Simulation summary

Within r2SCAN+rVV10//rev-vdW-DF2, the reaction Rh(acac)3* → Rh(CH3C(O)CHC(CH2)O)(acac)2* + H* on Rh(211) precovered with 1.1 acac per nm² (1.78 nm² cell, acac: acetylacetonate) (remark: the same calculation in rev-vdW-DF2 missed its lab check on clean surfaces' barriers; the barrier may be too high, as the path starts above the reactants' lowest state; any barrier to entering the layer is left out; the slab's lower magnetic state isn't used) is found to have an apparent activation energy relative to the gas-phase reactant of -2.84 eV.
Within hybrid DFT (HSE06), the carbon–zinc complex (C_Al–Zn_Al) in α-Al2O3 [#167] (charge +3, spin 3/2, about C3 symmetry, nucleus: Al with 6 O at 1.81 to 2.03 Å, 1.93 Å from the atom with the most spin, mean of 3 alike) (remark: a state with opposed spins is lower; the ground state is unsure) is found to have an aluminum-27 nuclear quadrupole coupling eQV_zz/h of 4.80 MHz, an electric field gradient asymmetry parameter of 0.79, a Voronoi spin population of the atom of -0.007 electrons, a s-projected spin magnetization within the atom's PAW sphere of -0.003 electrons, a site-projected net spin of p character (PAW sphere) of -0.004 electrons and a d contribution to the site's PAW-sphere spin magnetisation of -0.001 electrons.
the reaction ScCp2Cl* → Sc(cyclo[CCHCHCHCH])CpCl* + H* on Al/Sc-terminated Al3Sc(111) precovered with 10.3 Sc per nm² (surface cell area 2.03 nm²) was studied in r2SCAN+rVV10//rev-vdW-DF2 (remark: the same calculation in rev-vdW-DF2 missed its lab check on clean surfaces' barriers; the surface itself rearranges; it binds differently on the clean surface), where its ΔETS relative to the clean surface (gas-phase reference for both) equals -2.41 eV.
An O atom (of a hydroxyl; neighbours Ga at 1.83 Å (which has 4 O), Ga at 2.07 Å (5 O); H at 0.983 Å; 0.98 Å from the defect) at interstitial H (charge +1; as a hydroxyl; nearest metals Ga at 2.3 Å, Ga at 2.6 Å, Ga at 2.6 Å, Ga at 2.7 Å and Ga at 2.9 Å) in a-In-Ga-O (cation ratio In:Ga = 1:5) (broadened by 1 eV, energy scale aligned to the experimental peak of ZnO) was studied in LAK with a full core hole on r2SCAN geometries (remark: such values missed their lab check; a learned potential made the glass), where its E_onset (O K-edge, σ = 0.25 Mb) equals 533.91 eV, its O K-edge XAS centroid (528–548 eV) equals 539.79 eV, its energy position of peak 1 of 4 in the O K-edge X-ray absorption near-edge structure equals 536.0 eV, its energy of the 2nd of 4 peaks in the O K-edge XANES equals 537.9 eV, its photon energy at the 3rd of 4 O K-edge absorption maxima equals 539.8 eV and its O K-edge NEXAFS peak position (4th of 4) equals 547.3 eV.
the gas-phase proton-transfer reaction Ir(NH2)F5 + NH3 → Ir(NH2)2F4 + HF was studied in ωB97X-D3(BJ), where its d(Ir–N) of the new bond in the first product equals 1.94 Å, its Mayer bond order (MBO) of the newly formed Ir–N bond in the first product equals 1.05, its charge on Ir in the first product from Hirshfeld population analysis equals 0.60 e, its length of the newly formed H–F bond in the second product equals 0.93 Å and its H-F Mayer BO (bond formed, product 2) equals 0.97.
Copper incorporated on the silicon sublattice in 3C-CSi [#216] (total spin moment of 2 μB in the +1 charge state and 3 μB in the 0 charge state) was studied in HISS (remark: the spin is unsure; such values missed their lab check), where its photon energy of vertical emission on electron capture at charge +1, if radiative equals 2.26 eV, its Franck-Condon photoionization energy for electron release from charge 0 equals 2.72 eV and its E_abs for hole photoemission to the valence band from q = +1 (vertical) equals 0.50 eV.
Se-doped In2O3 (Ia-3, 4.8×10²⁰ cm⁻³, 1.04% of O sites substituted) (periodic charge-neutral doping, pristine r2SCAN lattice constants, SOC not included) was studied in LAK on r2SCAN geometries (remark: not checked against measurements), where its calculated first moment of the second-lowest in-gap impurity band, measured from the VBM equals 0.67 eV, its calculated onset of the second-lowest impurity band in the band gap above the VBM equals 0.66 eV, its calculated upper edge of the second-lowest dopant-induced band in the band gap above the valence-band maximum equals 0.69 eV, its fraction of states filled in the second-lowest impurity band in the band gap equals 100 %, its percentage of the second-lowest gap impurity band residing on the Se atom equals 29 % and its selenium-neighbour weight of the 2nd-lowest impurity band in the gap equals 7 %.
Within DFT (LDA), polar orthorhombic (Pca21) HfO2 with V on 12.5% of the cation sites and N on 6.25% of the anion sites (stress-free, one quasi-random Hf28V4O60N4 cell) is found to have a mean static dielectric constant at fixed strain of 28.4, a static dielectric constant along the long a axis at fixed strain of 20.8, a strain-clamped static dielectric constant εbb of 31.9 and a static k value along the polar c axis at fixed strain of 32.5.
Within r2SCAN on r2SCAN+rVV10 geometries, a free-standing (001) slab of antipolar orthorhombic (Pbca) ZrO2 with 5 cation layers (Miller indices referred to a 10.1 × 5.3 × 5.1 Å cell, clean surface) (remark: not checked against measurements; it may have no barrier to the lower form; only metastable) is found to have an E_surf (mean of both faces) of 1.8 J/m2, an E_rel (reference: bulk monoclinic P21/c) of 629.7 meV per cation and an abs. face-to-face vacuum-level offset of 0.00 eV.
Within harmonic transition-state theory on optB88-vdW//rev-vdW-DF2, Si2H6* dissociation to SiH3SiH2* and H* on NiSi(010) with mixed Ni/Si termination (indexed with b < a < c) (remark: the same calculation in rev-vdW-DF2 missed its lab check on barriers; an adsorbate has partly split; further bonds break past the saddle) is found to have a log10 of the forward rate coefficient in s⁻¹ at 200 °C of 11.1, a log10 of the forward rate coefficient in s⁻¹ at 300 °C of 11.5 and a log10 of the forward rate coefficient in s⁻¹ at 400 °C of 11.8.
The band of the O-H stretch of weakly hydrogen-bonded OH bonded to Ti (2 modes per cell) on hydroxylated anatase TiO2(001), with 4.7 terminal OH per nm² (1.3 nm² cell) was studied in rev-vdW-DF2 (remark: not checked against measurements; the real surface's full reconstruction is left out), where its IR intensity per cell with the field normal to the surface equals 13 km/mol.
Vacancy-mediated migration of chromium in titanium silicide (TiSi2) [#63] (substituting for Ti, with an Ti vacancy partner, cell setting a < c < b) was studied in optB86b-vdW on r2SCAN geometries (remark: the same calculation in r2SCAN missed its lab check; an upper bound), where its diffusion activation energy at constant vacancy concentration equals 4.43 eV.